Calculated properties

Calculations on clinoenstatite-type MgGeO$_3$ with DFT-r2SCAN yield a bulk elastic modulus of 128 GPa. Measurements on it find a bulk modulus of 131 GPa (high-clinoenstatite, elastic wave velocity). Calculations on TiMnPd4 [C2/m] with DFT-r2SCAN yield an average Bader charge of Ti of 1.56 e, an average Bader charge of Mn of 0.83 e and an average Bader charge of Pd of -0.60 e. Calculations on Ir2 Ru1 Sc3 [#164] with DFT-r2SCAN yield an ε$_2$ at 3 eV excluding the intraband (Drude) term of 9.5 and an ε$_2$ at 5 eV excluding the intraband (Drude) term of 17. Calculations on Mn5 O8 [#12] with GW (G0W0 from r2SCAN) yield a calculated energy band gap of 2.05 eV. Calculations on Li2CeMoF8 [P-1] with DFT-HSE06 yield a calculated E$_g$^dir of 4.49 eV. With DFT-r2SCAN, we obtain for Ir2 Mo1 Ni1 [#139] a reflection dip wavelength λ$_{dip}$ of 630 nm and a dip reflectivity R$_{dip}$ of 60 %. With DFT-r2SCAN, we obtain for Cu4GaGe [Imma] a reflection dip wavelength λ$_{dip}$ of 500 nm and a dip reflectivity R$_{dip}$ of 57 %. With DFT-r2SCAN, we obtain for La3 Zn11 [#71] a ρλ figure of merit along the worst transport axis of 38.2 ×10⁻¹⁶ Ω m².